Computed values

Calculations on B1-phase ZnO with Li occupying 16.7% and In occupying 16.7% of cation sites (relaxed lattice parameters and positions (zero stress), one Zn32Li8In8O48 SQS, no configurational averaging) with HSE06 on r²SCAN+rVV10 geometries (remark: the same calculation in r2SCAN+rVV10 missed its lab check) yield a total energy difference with respect to the wurtzite phase of 86.6 meV per formula unit. With LDA, we obtain for zinc blende ZnO doped with 41.7% Ca on the cation sites (relaxed lattice parameters and positions (zero stress), one Zn28Ca20O48 SQS, no configurational averaging) (remark: not checked against measurements) a total energy difference with respect to the wurtzite phase of 43.7 meV per formula unit.